First-principles data

Compound  Symmetry  Case  Method  Remark  Surface energy [J/m2]
Au$_{3}$AgZn$_{4}$  R$\bar{3}$m  (11$\bar{2}$0) slab, film thickness 6.6 Å  GGA-PBEsol  -  0.98
Nb$_{2}$MoGa$_{2}$  P4/mbm  (101) slab, film thickness 6.2 Å  HISS  doubtful: it includes the strain energy of another functional's geometry  2.61
BaAg4As2  P42/mnm  (001) surface, 10.7 Å film  HSE  doubtful: it includes the strain energy of another functional's geometry  0.65
BeZnS2  I-42d  (110) surface, 3.6 Å film  PET-OMat-S+D3(BJ) (machine-learned potential)  -  0.66
MgScPd$_{4}$Sn$_{2}$  R$\bar{3}$m  (11$\bar{2}$0) slab, film thickness 4.6 Å  r²SCAN  -  1.04
HfNb$_{2}$Sn  P2$_{1}$/m  (100) slab, film thickness 12.7 Å  HSE12  doubtful: it includes the strain energy of another functional's geometry  2.37
Mg$_{2}$ScPd  F$\bar{4}$3m  (110) slab, film thickness 9.4 Å  r²SCAN  -  0.97
Ag$_{5}$Cu$_{2}$  C2/m  (100) slab, film thickness 4.7 Å  GGA-PBEsol  -  1.27
Fe$_{2}$PtPdNi$_{2}$  P4/mmm  (110) slab, film thickness 7.4 Å  r2SCAN+rVV10  -  2.39
Mg$_{4}$RhNi  I422  (100) slab, film thickness 9.3 Å  GGA-PBEsol  -  1.47
Ba$_{3}$MnSb$_{2}$O$_{6}$  P$\bar{3}$m1  (10$\bar{1}$0) slab, film thickness 15.0 Å  DFT-LDA  doubtful: it includes the strain energy of another functional's geometry  0.79
Ba$_{3}$O  Cmme  (110) slab, film thickness 9.0 Å  HSE  doubtful: it includes the strain energy of another functional's geometry  0.31
SrCaNCl  R3m  (11$\bar{2}$0) slab, film thickness 11.2 Å  GGA-PBEsol  -  0.86
RbKCdO$_{2}$  I4mm  (110) slab, film thickness 11.3 Å  HSE  -  0.14
CuHfNS  R$\bar{3}$m  (11$\bar{2}$0) slab, film thickness 3.6 Å  HSE  -  1.06
CaZrO3  Cmcm  (010) surface, 10.3 Å film  GGA-PBEsol  -  1.57
Fe6ZrGe4  R-3m  (0001) surface, 19.7 Å film  optB86b-vdW  not the ground state; doubtful: it includes the strain energy of another functional's geometry  1.81
RaCa2Sb2  P-3m1  (10-11) surface, 11.9 Å film  N12  -  0.33
Ti$_{3}$Nb$_{2}$Ru$_{5}$  P2/m  (110) slab, film thickness 8.4 Å  GGA-PBEsol  -  2.87
CoGaGe  F$\bar{4}$3m  (110) slab, film thickness 11.8 Å  HSE  doubtful: it includes the strain energy of another functional's geometry  1.34
Ag$_{2}$HgSiSe$_{3}$Te  Cm  (010) slab, film thickness 16.7 Å  r²SCAN  -  0.25
Cu2SnS3  Imm2  (010) surface, 17.1 Å film  r2SCAN+SOC  -  0.36
Zr$_{2}$Pd$_{2}$AlSb  I$\bar{4}$2d  (110) slab, film thickness 11.0 Å  HSE  doubtful: it includes the strain energy of another functional's geometry  1.84
YPd$_{2}$Si  P6$_{3}$/mmc  (10$\bar{1}$0) slab, film thickness 3.7 Å  AM05  doubtful: it includes the strain energy of another functional's geometry  1.93